Formula & Symmetry & System & Theory & Ionization potential [eV] \\
\hline
CsK$_{2}$CdF$_{5}$ & Immm & (010) surface, 9.6 Å film & r²SCAN & 6.8 \\
MgY$_{2}$CoO$_{6}$ & R$\bar{3}$ & (11$\bar{2}$0) surface, 5.4 Å film & r²SCAN & 6.1 \\
BiSb$_{3}$Se$_{4}$Te$_{2}$ & Cm & sheet, 1 layer & rev-vdW-DF2 & 5.8 \\
ordered Rb$_{0.5}$Li$_{0.5}$Cl & P4/nmm & (100) surface, 11.8 Å film & v2-sregTM & 6.6 \\